Calculated properties

Hf<sub>6</sub>CN in P-31c, no. 163, neutral hydrogen interstitial (H<sub>i</sub>), 32-atom supercell
functional: rSCAN
DOS within ~0.4 eV of E<sub>F</sub>: 0.610 states/eV per atom

AuScMg in P-62m, no. 189
functional: r2SCAN-L
DOS within ~0.4 eV of E<sub>F</sub>: 0.819 states/eV per atom

HfSe in P6<sub>3</sub>/mmc, no. 194, neutral selenium-site vacancy (V<sub>Se</sub>), 36-atom supercell
functional: HISS
DOS within ~0.4 eV of E<sub>F</sub>: 0.263 states/eV per atom

B2 PdAl in Pm-3m
functional: PBEsol
remark: doubtful
DOS within ~0.4 eV of E<sub>F</sub>: 0.339 states/eV per atom

SnGaZr<sub>4</sub>N<sub>2</sub> in P-6m2, no. 187, neutral antisite zirconium on the gallium sublattice (Zr<sub>Ga</sub>), 32-atom supercell
functional: r2SCAN
DOS within ~0.4 eV of E<sub>F</sub>: 0.445 states/eV per atom

Ga<sub>8</sub>NiMg<sub>2</sub> in Cmmm, no. 65, lead-for-gallium substitution (Pb<sub>Ga</sub>) (site 2 of 3), 1/24 substitution
functional: PBEsol
DOS within ~0.4 eV of E<sub>F</sub>: 0.377 states/eV per atom

alpha-ThSi2-type LaGe<sub>2</sub>
functional: HSE06
DOS within ~0.4 eV of E<sub>F</sub>: 0.351 states/eV per atom

ScTi2Ir9 in P4/mmm, neutral Ir vacancy (site 1 of 4), 48-atom cell
functional: HSEsol
DOS within ~0.4 eV of E<sub>F</sub>: 0.630 states/eV per atom

InGaP2 in P4/mmm
functional: HSE06
remark: doubtful: the k-mesh, or the interpolation on it, may be too coarse
DOS within ~0.4 eV of E<sub>F</sub>: 0.425 states/eV per atom

Fe5Co4Ni in P4/m
functional: PBEsol+SOC
DOS within ~0.4 eV of E<sub>F</sub>: 0.994 states/eV per atom
largest single-site spin moment (m<sub>max</sub>): 2.687 Bohr magnetons
magnitude of the largest atomic orbital magnetic moment: 0.066 Bohr magnetons

NiBiF<sub>6</sub> in R-3, no. 148, manganese-for-nickel substitution (Mn<sub>Ni</sub>), 1/4 substitution
functional: HSE06
DOS within ~0.4 eV of E<sub>F</sub>: 0.085 states/eV per atom
spin polarisation near the Fermi level: 89.12 %
largest single-site spin moment (m<sub>max</sub>): 2.679 Bohr magnetons

TiW<sub>2</sub>Si<sub>2</sub>C<sub>5</sub> in R3m, no. 160
functional: HSE06
DOS within ~0.4 eV of E<sub>F</sub>: 0.274 states/eV per atom

Ga<sub>9</sub>Cu<sub>2</sub>Sc<sub>3</sub> in Immm, no. 71, neutral interstitial copper (Cu<sub>i</sub>), 42-atom supercell
functional: HISS
DOS within ~0.4 eV of E<sub>F</sub>: 0.247 states/eV per atom

AlV<sub>2</sub>C MAX phase in P6<sub>3</sub>/mmc, no. 194, tantalum-for-vanadium substitution (Ta<sub>V</sub>), 1/16 substitution
functional: OFR2
DOS within ~0.4 eV of E<sub>F</sub>: 0.542 states/eV per atom

CuNiPd in I4mm, no. 107
functional: HSE06
DOS within ~0.4 eV of E<sub>F</sub>: 0.417 states/eV per atom
spin polarisation near the Fermi level: -39.38 %
largest single-site spin moment (m<sub>max</sub>): 1.205 Bohr magnetons

WTiO<sub>5</sub> in Pmm2, no. 25, niobium-for-tungsten substitution (Nb<sub>W</sub>), 12.5% Nb-doped
functional: PBEsol
DOS within ~0.4 eV of E<sub>F</sub>: 0.207 states/eV per atom

Sc5SiSe4 in I4/m
functional: LDA
DOS within ~0.4 eV of E<sub>F</sub>: 0.457 states/eV per atom

epsilon-FeSi-type NiSi, beryllium-for-silicon substitution (Be<sub>Si</sub>), 25% Be-doped
functional: SCAN
DOS within ~0.4 eV of E<sub>F</sub>: 0.299 states/eV per atom

Sn<sub>3</sub>NiIr<sub>2</sub>Sc<sub>3</sub> in P31m, no. 157, neutral antisite tin on the iridium sublattice (Sn<sub>Ir</sub>), 27-atom supercell
functional: BEEF-vdW
DOS within ~0.4 eV of E<sub>F</sub>: 0.385 states/eV per atom

MnTe2 in Cmcm, Nb substituting for Mn, 1 in 8
functional: rVV10
DOS within ~0.4 eV of E<sub>F</sub>: 0.420 states/eV per atom
spin polarisation near the Fermi level: -10.50 %
total magnetic moment per cell: 2.286 Bohr magnetons
largest single-site spin moment (m<sub>max</sub>): 3.125 Bohr magnetons

AuCo<sub>2</sub>V<sub>2</sub> in P4/mbm, no. 127, neutral gold-site vacancy (v<sub>Au</sub>), 30-atom supercell
functional: r2SCAN
DOS within ~0.4 eV of E<sub>F</sub>: 0.925 states/eV per atom

Zn<sub>4</sub>ScCa in F-43m, no. 216, mercury-for-zinc substitution (Hg<sub>Zn</sub>), 1/16 substitution
functional: PBEsol
DOS within ~0.4 eV of E<sub>F</sub>: 0.567 states/eV per atom

Mo2RuNi in P4/mmm
functional: r2SCAN+rVV10
DOS within ~0.4 eV of E<sub>F</sub>: 0.634 states/eV per atom

HfY<sub>4</sub>C<sub>3</sub>N<sub>2</sub> in Cm, no. 8
functional: PBEsol
DOS within ~0.4 eV of E<sub>F</sub>: 0.476 states/eV per atom
mixing enthalpy with respect to I4/m Y<sub>4</sub>HfN<sub>5</sub> and I4/m Y<sub>4</sub>HfC<sub>5</sub>: 4.467 meV/atom